Calculated properties

r2SCAN+D3(BJ) predicts that Na3LiBr2Cl2 [Cmm2] has an energy of mixing from Na3LiBr4 and Na3LiCl4 in the P-43m structure of 2.301 meV/atom.
SCAN gives a rocksalt magnesium sulphide(001) slab [Fm-3m] (film thickness 12.9 Å) a computed smallest direct gap of 3.861 eV.
PET-MAD-S 1.6 (machine-learned potential) gives an ordered Sb2S1.5Te1.5(010) slab [C2/m] (film thickness 6.1 Å) a surface energy of 0.36 J/m2.
TPSS predicts that antimony on the tin site (site 2 of 4) in ordered Sn0.4Si0.1Ge0.5 [Imm2] (doped with 25% antimony) has a density of states within about 0.4 eV of the Fermi level of 0.252 states/eV per atom.